At the r²SCAN level, trigonal OZr2 (P-31m) shows an enthalpy of formation of -1.99 eV per atom.
At the r²SCAN level, monoclinic Ba8K8Nb7PaS32 (Pm) shows a volume per atom of 30.0 Å3/atom.
At the r²SCAN level, a (40-1)-oriented monoclinic Mg2N5Zr3 surface (C2/m) shows a surface energy per unit area of 1.36 J/m^2.
At the r²SCAN level, monoclinic CsF8Ga4H3O4 (Pm) shows a volume per atom of 11.4 Å3/atom.
At the r2SCAN+rVV10 level, cubic calcium metagermanate perovskite (Pm-3m) shows a total magnetic moment per atom of 0.00 μB/atom.
According to PET-MAD, on structures that it relaxed and DFT didn't, a (101)-oriented orthorhombic Bi2CoNi2S2 surface (I2_12_12_1) (remark: on the second side of (101), next to Co and Ni) has a co-adsorption energy of neighbouring H2 fragments from a machine-learning interatomic potential at its own optimised geometries of 0.50 eV.
According to r2SCAN+D4, trigonal Se4TaW (P-3m1) has a density of 8.74 g cm⁻³, a formation energy with respect to competing phases of 38 meV/atom and a total density of states (TDOS) at E_F of 0.28 per eV per atom. In the lab, W0.50Ta0.50Se2 (alloy, CdCl2 type, R-3m) shows a density of 8.999 g/cm³ (powder, X-ray density).
According to r2SCAN+rVV10, monoclinic CuNb7S16 (P2/c) has a maximum on-site magnetic moment of 0.27 μB, a magnetization of 0.00 T, an absolute spin polarisation at the Fermi level of 0.00 % and an energy by which FM order is favored over the best competing order of -13 meV per magnetic atom.
According to r²SCAN, hexagonal AlN4Ti4 (P6_3/mmc) has a density of 4.99 g cm⁻³, a formation energy with respect to competing phases of 40 meV/atom, a cohesive energy of 6.34 eV per atom and a total density of states (TDOS) at E_F of 0.24 per eV per atom.
At the r²SCAN level, trigonal BeBi18CIn4Zr30 (P31m) shows a volume per atom of 22.6 Å3/atom.
According to r²SCAN, a (10-10)-oriented hexagonal Mo2N3 surface (P6_3/mcm) has a work function φ of 3.91 eV.
According to GW (G0W0 from r2SCAN), tetragonal Hf3O16Si4Ti (P-4m2) has a calculated energy gap of 4.80 eV.
According to RPBE, tetragonal BCu15Sb4Te20 (I-4) (slab: large) (remark: +0.74 eV on another face) has an E_ads(H2O) − E_ads(NH3) (RPBE) of 0.30 eV.
According to r²SCAN, a (110)-oriented orthorhombic Ta5Zn surface (Cmmm) (remark: on the first side of (110), next to Ta) has an activation barrier E_a for H2O(ads) dissociation calculated with the r2SCAN functional of 0.33 eV, a r2SCAN dissociative adsorption energy of H2O (adjacent fragments) of -2.84 eV and an E_TS for H2O dissociation in r2SCAN of -0.85 eV.
At the r²SCAN level, Ni12Zn9Sn2Ge (Pmm2) shows a volume per atom of 12.3 Å3/atom.
According to r2SCAN+rVV10, orthorhombic CuNbSe2 (Pbca) has a volume per atom of 18.5 Å3/atom.
At the HSE level, HfZrPd2Au4 (P2/c) shows a calculated energy gap of 0.00 eV.
At the r2SCAN+rVV10 level, tetragonal zinc metaarsenite (P4/mnc) shows a calculated energy gap of 2.05 eV.
At the r2SCAN+rVV10 level, monoclinic Cd2HgTe3 (Cc) shows a density of 6.45 g cm⁻³, a formation energy with respect to competing phases of 4 meV/atom and a cohesive energy of 2.20 eV per atom.
According to HSE, cubic magnesium fluoride (Fd-3m) has a calculated energy gap of 8.58 eV. In experiments on MgF2 (P42/mnm), the band gap is 12.2 eV.
According to r²SCAN, α-cristobalite SiO2 (P41212) has a density of 2.32 g cm⁻³, a formation energy with respect to competing phases of 7 meV/atom and a cohesive energy of 6.46 eV per atom. Measurements on SiO2 (P41212) find a density of 2.26 g/cm³ (cristobalite, X-ray density, phase in fly ash sintered at 1200 C, X-ray diffraction) and a cohesive energy of 6.377 eV per atom (α-cristobalite, 0 K).
According to r²SCAN, Y2NiB10 (Pbam) has a B_0 of 193 GPa.
At the r²SCAN level, monoclinic C2GdO4Ti4 (P2/m) shows a density of 5.72 g cm⁻³, a formation energy with respect to competing phases of 71 meV/atom, a cohesive energy of 6.91 eV per atom and a total density of states (TDOS) at E_F of 0.32 per eV per atom.
At the r²SCAN level, trigonal In3Ni (P-3m1) shows a volume per atom of 21.6 Å3/atom.
According to r²SCAN, tetragonal Co2Mg3 (P4/mbm) has a density of 3.78 g cm⁻³, a cohesive energy of 2.69 eV per atom and a total density of states (TDOS) at E_F of 0.384 per eV per atom.
According to HSE, cubic K2Pb2Te3 (I2_13) has a calculated energy gap of 1.38 eV.
At the r²SCAN level, a (21-30)-oriented hexagonal lutetium scandate surface (P6_3cm) shows a surface energy per unit area of 1.33 J/m^2.
According to r²SCAN, a (0001)-oriented trigonal B3In4Pd20 surface (P-3m1) has a work function φ of 4.79 eV.
According to r²SCAN, orthorhombic Al12BaCd4S12Se8Te (Fmm2) has a G-modulus of 19 GPa and an elastic modulus (E) of 47 GPa.
At the r²SCAN level, a (101)-oriented tetragonal CuNi12VZn2 surface (P4/mmm) (remark: on the VNi6Cu side of (101), next to Ni and V) shows an activation barrier E_a for N2(ads) dissociation calculated with the r2SCAN functional of 0.78 eV, a N2 dissociation barrier starting from the gas-phase molecule at the r2SCAN level of 0.14 eV, a r2SCAN dissociative adsorption energy of N2 (adjacent fragments) of -0.74 eV and an E_TS for N2 dissociation in r2SCAN of 0.14 eV.
According to r2SCAN+rVV10, rhombohedral AcO (R3m) has a volume per atom of 23.0 Å3/atom.
According to AMSET in r2SCAN with spin-orbit coupling, hexagonal sodium arsenide (P6_3/mmc) (temperature: 300, carriers: electrons, doping: 19) has an electron mobility at 300 K (AMSET) of 359 cm2/V·s, a S (AMSET, n_e = 10¹⁹ cm⁻³, T = 300 K) of -79 uV/K and a maximum n-type power factor at 300 K (AMSET) of 4.9 μW/(cm K²).